Computed values

Q: What does r²SCAN+rVV10 give for RuTiZrPb3O9 [Amm2, orthorhombic] ((100) in-plane biaxial strain of -1.2%)?
A: The net magnetization is 0.13 μ_B/atom.

Task: estimate the EV93 result for LaMnSb2 [P4/nmm].
Answer: net magnetization 0.00 μ_B/atom

Q: What does r2SCAN give for Ni2CoRu [Imm2, orthorhombic] (under uniaxial strain of +1.5% in the [001] direction)?
A: The net magnetization is 1.01 μ_B/atom.

Q: What does MGGAC give for CrCsTe2 [R3m, rhombohedral] (at 1.5 GPa)?
A: The net magnetization is 0.75 μ_B/atom.